Calculated properties

Calculations on h-BN monolayer, free-standing, with a 21.8° tilt grain boundary of 5- and 7-membered rings with like-atom N-N bonds, and one Hf atom with rev-vdW-DF2 on r2SCAN+rVV10 geometries (remark: not checked against measurements; a trap on the path costs more to leave; from below, a trap on the path costs more to leave; the highest hop lies on one face, not in the crossing; assumes that the spin changes freely) yield an activation energy for passing through the sheet from above, starting from the landing site of 0.33 eV and an energy barrier for penetration through the sheet from below, measured from the landing site of 0.47 eV.
Calculations on Nb single atom + V_Se(top) in free-standing GaSe monolayer with RPBE on r2SCAN+rVV10 geometries (remark: not checked against measurements; a trap on the path costs more to leave; from below, a trap on the path costs more to leave; assumes that the spin changes freely; leaving the opening costs more) yield an activation energy for passing through the sheet from above, starting from the landing site of 2.07 eV.
With rev-vdW-DF2 on r2SCAN+rVV10 geometries, we obtain for one Cd atom on free-standing pristine monolayer GaSe (remark: not checked against measurements) a penetration barrier through the sheet from the landing site of 2.30 eV.
Calculations on one Re atom on free-standing graphene with a 555-777 divacancy with r2SCAN+rVV10 (remark: not checked against measurements) yield a penetration barrier through the sheet from the landing site of 1.88 eV.
With RPBE on r2SCAN+rVV10 geometries, we obtain for Sr single atom on freestanding 1H-MoS₂ (monolayer) with a 21.8° tilt grain boundary of 5-7 dislocation cores and S-S bonds (remark: not checked against measurements) a penetration barrier through the sheet from the landing site of 4.91 eV.
With r2SCAN+rVV10, we obtain for single V atom on S-deficient freestanding monolayer 1T-ZrS₂, with a closest pair of S atoms removed from the top and bottom surfaces (remark: not checked against measurements; the empty opening is metastable; assumes that the spin changes freely) a penetration barrier through the sheet from the landing site of 1.18 eV.
With rev-vdW-DF2 on r2SCAN+rVV10 geometries, we obtain for one Se atom on free-standing graphene with a divacancy whose 4 rim atoms are replaced by O (remark: r2SCAN+rVV10 missed the one such barrier measured; bonds of the sheet break open; the atom probably desorbs more easily than it passes; partly strain, at r2SCAN+rVV10's lattice constant) a penetration barrier through the sheet from the landing site of 2.07 eV.
With rev-vdW-DF2 on r2SCAN+rVV10 geometries, we obtain for one O atom interacting with a free-standing 1H-WSe₂ monolayer containing one V_Se on its top face (remark: r2SCAN+rVV10 missed the one such barrier measured; a lower site may be missing; the highest hop lies on one face, not in the crossing; partly strain, at r2SCAN+rVV10's lattice constant) a top-to-bottom penetration barrier from the landing site of 6.20 eV and a penetration barrier from the landing site, approaching from below of 1.27 eV.
With r2SCAN+rVV10, we obtain for single Pb atom on S-deficient freestanding monolayer 1T-HfS₂, with a closest pair of S atoms removed from the top and bottom surfaces (remark: not checked against measurements; assumes that the spin changes freely) a penetration barrier through the sheet from the landing site of 1.16 eV.
Calculations on free-standing monolayer 1H-MoS₂ at 4% biaxial tension with two S vacancies, one in each face and as close as possible, plus one adsorbed Ta atom with r2SCAN+rVV10 (remark: not checked against measurements; leaving the opening costs more) yield a penetration barrier through the sheet from the landing site of 1.82 eV.
With HSE06+rVV10 on r2SCAN+rVV10 geometries, we obtain for one Li atom on free-standing monolayer 1H-MoS2 with two S vacancies, one in each face and as close as they can be, at 6% biaxial tension (remark: not checked against measurements) a penetration barrier through the sheet from the landing site of 0.00 eV.
With r2SCAN+rVV10, we obtain for one F atom on a suspended h-BN monolayer with a N-centred tetravacancy (the N and its three nearest neighbours removed) (remark: r2SCAN+rVV10 missed the one such barrier measured; bonds of the sheet break open; a lower site may be missing; only between two bound sites, not for getting free; leaving the opening costs more) a penetration barrier through the sheet from the landing site of 0.51 eV.
Calculations on one hafnium atom on an unsupported 1T-phase HfSe₂ monolayer with one selenium vacancy on the upper side with rev-vdW-DF2 on r2SCAN+rVV10 geometries (remark: not checked against measurements; may not be converged; a trap on the path costs more to leave) yield an activation energy for passing through the sheet from above, starting from the landing site of 1.47 eV and an energy barrier for penetration through the sheet from below, measured from the landing site of 1.52 eV.